Computed values

[DFT-PBEsol] single Mo atom adsorbed on a pseudomorphic Cu bilayer on Pt(111) (remark: not checked against measurements; the search for paths was incomplete; the adatom is metastable, as it's lower once it enters or rearranges the surface; it may sink or react before it hops; it's partly embedded in the top layer; functionals disagree on its spin; the added element's arrangement is assumed): E_a for hopping along the fast-diffusion direction = 0.241 eV, E_exch, barrier for swapping with a top-layer atom = 0.044 eV
[r²SCAN ΔSCF on r²SCAN+rVV10 geometries] β-Si₃N₄(0001) termination carrying 6.0 NH₂ + 6.0 NH per nm², Hf atom (in Cl3H5HfN3Ti; bonded to 3 N, and to 3 N of the surface) of the adsorbed product of the step Hf-N-H* + TiCl4 → Hf-N-TiCl3* + HCl (earlier: HfCl4 binds at N-H and loses Cl as HCl, then NH3 replaces the grafted group's Cl with NH2, releasing HCl (three times)), θ = 0.67 nm⁻² (remark: its lab check passed, but had no case like this; its calibration, in a metal, may not carry over; the product may have lower forms; less sure for a transition metal in a compound): Hf 4f7/2 BE (vs. E_vac of the adsorbate-free surface, one-point calibration to experiment) = 19.57 eV
[rev-vdW-DF2] H* on Mo(110) at an acac* precoverage of 2.3 nm⁻², 1.75 nm² cell, acac: acetylacetonate (remark: the layer has a lower arrangement that the search missed): d_min(H–Mo), adsorbate H to surface Mo = 1.89 Å
[PBEsol at r²SCAN's lattice] wurtzite gallium nitride, (Mn_Ga + Beᵢ) complex, charge +1, Cs symmetry, local vibrational mode: the 3rd highest of 7, mostly of atoms other than the defect's Be, in a phonon gap (remark: its lab check passed, but had no case like this): harmonic frequency = 490 cm⁻¹
[DFT-PBEsol] clean W(110), band of the symmetric C-H stretch of CH3 bonded to Si (one mode per cell) at the reacting site after the step SiMe3(NMe2) → SiMe3* + NMe2*, 1.1 nm² supercell (remark: the product may have lower forms): average length of the bonds undergoing the stretching vibration = 1.105 Å
[DFT-r2SCAN] wurtzite ZnO with Cd on 25% of the cation sites, (0001) film at +2% biaxial strain, one quasi-random Zn36Cd12O48 cell, lowest unconstrained path found for polarization reversal in 48 formula units (remark: not checked against measurements): ΔE_sw (switching barrier) = 46.2 meV per formula unit
[r²SCAN+rVV10//rev-vdW-DF2] CHCCHCC adsorbed on Al/Co-terminated CoAl(110) precovered with 3.3 I per nm², 0.91 nm² cell (remark: the same calculation in rev-vdW-DF2 missed its lab check on clean surfaces; the slab's lower magnetic state isn't used): formation energy ΔE_f with respect to gaseous CH₄ and H₂ = 7.36 eV, coverage-induced change in adsorption energy from the clean surface (positive if weaker) = 0.93 eV
[r²SCAN on r²SCAN+rVV10 geometries] clean (001) face of HfO₂ in the monoclinic phase, surface Hf atom (bonded to 4 O, and to Cl of the adsorbate; 0.8 Å below the adsorbate-free surface's top heavy atom) beside intact adsorbed AlMe2Cl, θ = 0.95 nm⁻² (remark: the surface is metastable, as it has a lower form; a bond of the surface opens): Bader charge on Hf in the ground state = 2.51 e, Bader charge on core-ionised Hf, counting the hole's positive charge = 2.63 e
[DD-RSH-CAM] rhombohedral BaTiO3 in R3m, Rh on Ti's site (remark: less sure for a partly filled d or f shell; the carriers may be the host's own; a charge may not be stable): charge-state transition level (2-/3-) referenced to the VBM = 3.81 eV, charge-state transition level (2-/3-) under the CBM = 1.38 eV
[RPBE//r²SCAN+rVV10] HfF₄(100) facet, ligand transfer F* + BCl3 → Cl* + BFCl2, which hands Cl to a top Hf atom (originally bonded to 6 F; already with 1 Cl in place of as many F), surface unit cell of 1.52 nm² (remark: r2SCAN+rVV10 missed its lab check on barriers; no saddle was found): ΔE‡ relative to the adsorbed state = -0.41 eV
[PBEsol ΔSCF on r²SCAN+rVV10 geometries] (0001) face of ruthenium with 25% of its hcp hollows filled by oxygen in a 2×2 superstructure, O atom (in C12H9Co2O6; bonded to C; O-C 1.18 Å) of reacted dicobalt hexacarbonyl tert-butylacetylene (split into C12H9Co2O6 (on O and Ru) and H (on Ru)), θ = 0.57 nm⁻² (remark: not checked against measurements; other products may be lower): ΔE_B(O 1s) + Φ(adsorbate-free surface), relative to gaseous Co2(CO)6(HC≡CtBu), O bonded to C = -3.08 eV
[r²SCAN + harmonic transition-state theory] near-interface V_O for SiO₂ on polar 4H-SiC faces, model 3, 0.6 Å into the amorphous SiO2 from interface 2, the C face, (000-1), of 4H-SiC against SiO2, total charge 0, reaction: Si-C + HF → Si-F + H-C (remark: one path at one site in one model; may include a change elsewhere in the stack; only H's modes are counted, with one too many at the saddle; no tunnelling; not checked against measurements): forward kinetic isotope effect, k_H/k_D, at 125 °C = 2.7, forward kinetic isotope effect, k_H/k_D, at 400 °C = 1.7, reverse H/D kinetic isotope effect at 125 °C = 2.6, reverse H/D kinetic isotope effect at 400 °C = 1.6
[DFT-r2SCAN] non-crystalline Ga₂O₃, O atom (bonded to 3 Ga; 2.41 Å from the defect) at an O vacancy holding one H (charge -1; as H on metal; the missing O was bonded to 3 Ga; nearest metals Ga at 1.5 Å, Ga at 1.7 Å, Ga at 2.0 Å, Ga at 3.1 Å and Ga at 3.3 Å) (remark: not checked against measurements; a learned potential made the glass; metals trap two of the electrons; without the cell's charged background, about 0.2 eV higher per unit of positive charge; with the core hole its sign may differ): O 1s XPS binding energy shift (initial-state approximation) referenced to the mean of all O sites in the defect-free film = -0.34 eV, initial-state ΔBE(O 1s) vs. the same atom without the defect = 0.00 eV
[DFT-r2SCAN] periclase (magnesium oxide), (Na_Mg + Na_Mg) complex, ground-state structure at each charge state q (remark: the pair may not be bound; not checked against measurements): lowest principal value of the elastic dipole tensor for q = -2, E_F = E_VBM (positive = expansive) = 11.9 eV, P_2 (principal elastic dipole components ordered P_1 ≤ P_2 ≤ P_3, positive = expansive), q = -2, E_F = E_VBM = 12.5 eV, maximum eigenvalue of the elastic dipole tensor P_ij for q = -2 and E_F = E_VBM (positive = expansive) = 13.9 eV
[r²SCAN+rVV10] (101) face of α-cristobalite (SiO₂) bearing 4.9 single silanols (≡Si–OH) per square nanometre, reaction In-O-H* + TiCl4 → In-O-TiCl3* + HCl (next cycle's ligand exchange; following O-H* + InMe3 → O-InMe2* + CH4 and then O-InMe2* + H2O → O-InMe(OH)* + CH4 and then O-InMe(OH)* + H2O → O-In(OH)2* + CH4; the grafted In is bonded to one O and one OH of the surface), 1.63 nm² surface cell (remark: the starting surface has a lower form): ε_HOMO of the starting slab relative to the vacuum level = -7.62 eV, lowest unoccupied orbital energy of the unreacted slab on the vacuum scale = -2.60 eV
[B2GP-PLYP-D3(BJ)//ωB97X-D3(BJ)] gaseous SeCl(NMe2), name: chloro(dimethylamido)selenium (remark: not checked against measurements; the ion is at best metastable): adiabatic ionization energy (AIE) = 8.12 eV
[DFT-r2SCAN] zinc-blende ZnS, (Ag_Zn + Cl_S) complex, ground-state structure at each charge state q (remark: not checked against measurements): relaxation volume (charge state +1, electron reservoir at the VBM) = 13.6 Å3, V_rel (q = +1, E_F = CBM) = 23.0 Å3, minimum dE_f/dε over defect orientations for biaxial tensile strain in the (001) plane, q = +1, E_F at the VBM = -85 meV/%, max. slope of formation energy vs. (001) biaxial tensile strain across orientational variants of the defect, q = +1, E_F = VBM = -38 meV/%, dE_f/dε for uniaxial stress ∥ [110] (ε > 0 in tension, q = +1, E_F = E_VBM, min. over orientations) = -59 meV/%, maximum strain derivative of the defect formation energy over orientations, uniaxial tension along [110], charge state +1, Fermi level at the VBM = -7 meV/%
[DFT-r2SCAN] zinc-blende gallium arsenide, (Sn_Ga + V_As) complex, net spin moment: 0 μB for charge 0, 1 μB for charge -1 (remark: the same atoms are lower as another defect): configuration coordinate displacement ΔQ for the 0/-1 transition = 5.24 amu^½ Å, largest single-atom relaxation between charge states 0 and -1 = 0.56 Å
[r²SCAN+rVV10] clean amorphous InGaZnO₄ surface, band of the antisymmetric C-H stretch of CH3 bonded to Ga (2 modes per cell) at the reacting site before the step AlMe2* → AlMe* + Me* (earlier: AlMe3 monomer dissociates at its bond to Me), 1.2 nm² supercell (remark: one small patch, and a learned potential made the glass): average length of the bonds undergoing the stretching vibration = 1.092 Å, Cartesian force constant of the bonded pair projected onto the bond axis = 30.7 eV/Å²
[r²SCAN with semicore states] amorphous multicomponent oxide with In, Ga and Zn cations in a mole ratio of 2:1:3, O atom (bonded to 1 Ga and 3 Zn at 1.90 to 2.11 Å), sample 3, generated by quenching, no defect introduced (remark: such values missed their lab check; a learned potential made the glass): oxygen-17 quadrupolar coupling C_Q = -1.69 MHz
[r²SCAN-D4/SMD//B3LYP-D4] aqueous cleavage of the Al-O bond of Al(OH)2(H2O)-OSi(OH)3 (a cluster model of a silicate of Al) by water (helped by NH3), 1 M etchant, +3 explicit H2O, hydrolytic cleavage (remark: this method missed its lab check; includes the metal's uptake of water; the metal may hold too few waters; forms with a further bridge, which can be much lower, were left out): TS Gibbs energy relative to the separated reactants at 25 °C (Al-O breaks, H transfers) = 15.5 kJ mol⁻¹
[RPBE//rev-vdW-DF2] CH3CNCH2 adsorbed on Ni/Si-terminated NiSi(010) (axes b < a < c) (remark: the same calculation in rev-vdW-DF2 missed its lab check): formation energy (gas-phase references: CH₄, NH₃, H₂) = 3.78 eV
[r²SCAN+rVV10//rev-vdW-DF2] SiH₂I adsorbed on Si-terminated IrSi(011) (b < a < c) precovered with 8.9 Cl nm⁻², 1.57 nm² surface supercell (remark: the same calculation in rev-vdW-DF2 missed its lab check on clean surfaces; an adsorbed state may be short-lived): coverage-induced change in adsorption energy from the clean surface (positive if weaker) = 0.52 eV
[HSE06 ΔSCF on r²SCAN+rVV10 geometries] fluorinated wurtzite ZnO(101̄0) with 11.9 F per nm², surface O atom (bonded to 3 Zn; 2.7 Å below the adsorbate-free surface's top heavy atom) beside intact adsorbed hexafluoroacetylacetone (enol), θ = 0.75 nm⁻² (remark: its lab check passed, but had no case like this; the surface is metastable, as it has a lower form; at best metastable, as a reacted form is lower; a bond of the surface opens): O 1s BE (vs. E_vac of the adsorbate-free surface, one-point calibration to experiment) = 536.58 eV, E_B(O 1s) − E_B(substrate O 1s) = -0.66 eV
[DFT-r2SCAN] cubic Sc2O3 in Ia-3, W migration by the interstitial mechanism, path: the lowest for long-range travel, charge +2 (remark: not checked against measurements): migration barrier = 2.75 eV, migration volume ΔV_m = ∂E_m/∂P = -1.8 Å3
[ωB97M-V/SMD//B3LYP-D4] second intermediate in the aqueous oxidation of the Si-Ge bond of Si(OH)3-GeH3 (a cluster model of SiGe) by H2O2 with F⁻, 3 further explicit waters, etchant at 1 mol/L, its parts already together, multistep oxidation; at this point: with the bond broken and a new group on the center: intrinsic atomic orbital (IAO) charge on the Si center = 2.00 e, leaving Ge atom charge (IAO) = -0.36 e, bond order (Wiberg) of the new Si–F linkage = 0.61
[PBEsol ΔSCF on HSE06 geometries] amorphous Al2O3 on amorphous InGaZn4O7, added N atom (bonded to 1 O at 1.50 Å, 2 Al at 1.88 to 1.94 Å and 1 Zn at 2.19 Å; 2.1 Å into the amorphous Al2O3 from the interface) at an O vacancy with 2 N in place of 2 O beside it (charge +2; 1.2 Å into the amorphous Al2O3 from the interface) in a stack (remark: atoms' shifts narrowly missed their lab check; one small model of the interface; includes a wider rearrangement of the stack): core-level N 1s binding energy (on a scale that puts the mean O 1s line of the amorphous Al2O3 at 531 eV, calibrated to one measured line of each element) = 398.69 eV
[DD-PBE0 on HSE06 geometries] 4H-SiC in P63mc, S on Si's site, 4H polytype, charge -1, spin 1/2, on the quasi-cubic site of Si, about Cs symmetry, nucleus: Si with 4 C at 1.88 to 1.89 Å, 1.88 Å from the atom with the most spin, mean of 2 alike (remark: the isotropic part lacks core polarization): ²⁹Si isotropic hyperfine coupling constant = 8.51 MHz, ²⁹Si dipolar hyperfine coupling T (A∥ = a_iso + 2T) = -1.07 MHz
[HSE06 ΔSCF on r²SCAN+rVV10 geometries] amorphous Ta₂O₅ with 4.7 OH groups/nm², O atom (in C7H12HfNO; bonded to H and Hf, and to Ta of the surface) of the adsorbed product of the step O-Hf(C5H5)(NMe2)2* + H2O → O-Hf(C5H5)(NMe2)(OH)* + HNMe2 (earlier: HfCp(NMe2)3 binds at O-H and loses NMe2 as HNMe2), θ = 0.79 nm⁻² (remark: its lab check passed, but had no case like this; one small patch, and a learned potential made the glass; the surface is metastable, as it has a lower form; the product may have lower forms): O 1s BE (vs. E_vac of the adsorbate-free surface, one-point calibration to experiment) = 536.80 eV, E_B(O 1s) − E_B(substrate O 1s) = 1.48 eV
[DFT-r2SCAN] W-site V in amorphous W₆₄B₂₀N₁₆, avg. over sites (remark: not checked against measurements; a learned potential made the glass; sites were chosen for an easy hop of the host's atom): energy gained on bringing a W vacancy from far away to a neighbouring site = -0.06 eV, jump barrier into an adjacent tungsten vacancy = 0.74 eV, ΔE_a vs W self-diffusion, vacancy hop (barrier difference − binding) = -0.08 eV
[optB88-vdW//rev-vdW-DF2] CH₃C(CH₂)(CH₃)N* → CH₃C(CH₂)CH₃* + N* on Si-terminated Mo₃Si(110) with 14.8 Si/nm² preadsorbed, 1.35 nm² surface supercell (remark: the same calculation in rev-vdW-DF2 missed its lab check on clean surfaces' barriers; the surface itself rearranges; an adsorbed state may be short-lived; the layer has a lower arrangement that the search missed; the layer rearranges into a lower form than its reference; the barrier may be too low, as DFT didn't follow the whole path): intrinsic activation energy of the surface step, from the adsorbed reactant = 0.92 eV
[HISS] wurtzite aluminum nitride in P6₃mc, hexagonal, Re_Al defect, total magnetic moment 5 μB for q = -1 and 4 μB for q = -2, metastable configuration at q = -2 (remark: the carrier changes its orbital on the way; such barriers missed their lab check, and real ones can be far lower): activation barrier for capture of an electron at charge -1, Marcus model = 0.00 eV